α-cristobalite SiO2(101) surface with 4.9 single silanol groups per nm², band of the Si-O stretch of OH bonded to Hf and Si (one mode per cell) at the reacting site after the step O-HfCl(OH)2* + H2O → O-Hf(OH)3* + HCl (earlier: HfCl4 binds at O-H and loses Cl as HCl, then H2O replaces the grafted group's Cl with OH, releasing HCl (twice)), 1.6 nm² supercell / rev-vdW-DF2 (remark: the product may have lower forms) / avg. bond length (stretching bonds) 1.682 angstrom